Computed values

| Crystal | System | Theory | Remark | Result |
|---|---|---|---|---|
| clean Si(001)-(2×1) with rebonded SB steps | reaction AsH3(g) → AsH2* + H* (dissociative adsorption) at the two atoms of the upper terrace's last dimer (bare Si and bare Si), 4.73 nm² simulation cell | r²SCAN+rVV10 | the steps were kept buckled, though a level form with spins is lower in some methods | ZPE correction to the activation barrier, relative to the adsorbed state -0.09 eV; zero-point energy correction to the transition-state energy relative to the separated reactants -0.02 eV; zero-point correction to E_ads before reaction 0.07 eV; zero-point energy correction to the reaction energy from the separated reactants to the product 0.07 eV |
| a-SiO₂ slab carrying 1.4 free OH per nm² of surface | etch step (*O)3Si(OH) + HF(g) + HF(g) → (*O)2SiF(OH) + *OH + HF(g) (HF breaking the Si-O back bond, with a second HF as the proton's relay), Si center with Si-O distances of 1.62, 1.63, 1.65 and 1.66 Å before reaction, 1.66 Å bond cleaved, 1.45 nm² simulation cell | r²SCAN+rVV10 | a lower adsorbed state, with the proton already passed, may exist; one patch of a glass that a learned potential made; one site of one small amorphous model; the surface is metastable, as it has a lower form | zero-point energy correction to the barrier relative to the adsorbed reactant -0.05 eV; zero-point energy correction to the co-adsorption energy of the two reactant molecules 0.14 eV |
| otherwise clean pseudomorphic Si₀.₅Ge₀.₅(001)-2×1 on Si (−2.0% in-plane strain) | reaction BH* → B* + H* (decomposition of an adsorbed fragment; the group's H moves to a surface Si atom that is two bonds from its site) bridging the two atoms of one dimer (Si and Si), 2.36 nm² simulation cell | r²SCAN+rVV10 | one random arrangement of the alloy | zero-point energy correction to the activation energy -0.10 eV; zero-point energy correction to the reaction energy -0.02 eV |